{"formula": "α-cristobalite SiO2(101) surface with 4.9 single silanol groups per nm²", "case": "Cl atom (in ClHOSb; bonded to Sb) of the adsorbed product of the step O-SbCl2* + H2O → O-SbCl(OH)* + HCl (earlier: SbCl3 binds at O-H and loses Cl as HCl), coverage 0.61 per nm²", "xc": "HSE06 ΔSCF on r2SCAN+rVV10 geometries", "remark": "its lab check passed, but had no case like this; the product may have lower forms; less sure, as electrons probably drifted into a level that the hole pulls down", "core-level Cl 2p3/2 binding energy (from the vacuum level of the adsorbate-free surface, calibrated to one measured line) [eV]": 204.96}
{"formula": "Pt(111) clean surface", "case": "reaction W(CO)6 → W(CO)5* + CO* (dissociative adsorption), 1.07 nm² cell", "xc": "transition-state theory on rev-vdW-DF2//r2SCAN+rVV10", "remark": "r2SCAN+rVV10 missed its lab check on barriers; its electronic state is in doubt", "log10 of the rate constant of crossing the barrier in s⁻¹ (from the adsorbed state, 100 °C)": 11.3, "log10 of the rate constant of crossing the barrier in s⁻¹ (from the adsorbed state, 200 °C)": 11.6, "log10 of the rate constant of crossing the barrier in s⁻¹ (from the adsorbed state, 300 °C)": 11.8, "log10 of the rate constant of crossing the barrier in s⁻¹ (from the adsorbed state, 400 °C)": 12.0}
{"formula": "clean Mo(110) surface", "case": "one impact of a neutral 50 eV Ar atom, incident along the normal, aimed at a point 0.1 Å from the highest Mo atom, on a line that passes 0.10 Å from Mo at the top and 1.47 Å from Mo 2.1 Å below the top, slab at 0 K, depths below the host's highest atom, negative above it", "xc": "r2SCAN molecular dynamics", "remark": "one trajectory, not a mean", "kinetic energy of the slab (at 566.6 fs) [eV]": 7.24}
{"formula": "ligand-exchange pathway from SiCl(CH3)3 + GeH4 to SiHCl(CH3)2 + GeH3CH3 in the gas phase", "xc": "CCSD(T)//ωB97X-D3(BJ)", "remark": "not checked against measurements", "reaction enthalpy at 298 K [kJ/mol]": 21.9}